Simulation summary

r2SCAN run on orthorhombic Hf2ZrCo3 (space group Cmmm) finished: ε′(633 nm) = 9.3, ε″(633 nm) = 15
r2SCAN+rVV10 shifted to the HSE06 gap run on PbPtH2F8 (space group C2/m) finished: direct absorption onset at α = 1 μm⁻¹ = 4.75 eV, calculated blueshift of the absorption onset from the bandgap = 0.68 eV, direct absorption onset at α = 10 μm⁻¹ = 7.01 eV, direct absorption coefficient at 589 nm = 0.00 per μm, ideal PCE at 0.5 μm absorber thickness (direct transitions only) = 0.0 %
HSE06 run on monoclinic CaY3Mn4O12 (space group Pm) finished: calculated band-gap energy = 0.00 eV
r2SCAN + spin-orbit coupling run on tetragonal Ni9CuGe2 (space group P4/mmm) finished: m_orb(Cu) for M ∥ c = 0.006 μ_B, mL(Cu) with spins along the a direction = 0.003 μ_B
r2SCAN+rVV10 run on rhombohedral BaSrPtGa (space group R3m) finished: worst-axis ρ0λ = 30.1 ×10⁻¹⁶ Ω m², spin polarization of the current = -8 %
r2SCAN run on Rb3Ag2MgF9 (space group P-3m1) finished: nearest-neighbour Mg–F distance = 1.99 Å, nearest-neighbour Ag–F distance = 2.17 Å, nearest-neighbour Rb–F distance = 3.00 Å
r2SCAN run on monoclinic La6Ir3Ag (space group P21/m) finished: electric field gradient Vzz at Ag = -4.23 ×10²¹ V/m², Ag-site field-gradient asymmetry parameter = 0.67
r2SCAN+rVV10 run on triclinic (C2H6OS)(CH2Cl2) (space group P-1) finished: nearest-neighbour C–H distance = 1.09 Å, nearest-neighbour O–S distance = 1.51 Å, nearest-neighbour C–Cl distance = 1.78 Å